Simulation summary

Formula & Method & Remark & Energy at the lower step edge relative to the terrace [eV] \\
\hline
single Ir adatom at an A-type step on Ir(111) with W in every other edge site & RPBE & the added element's arrangement is assumed & -1.653 \\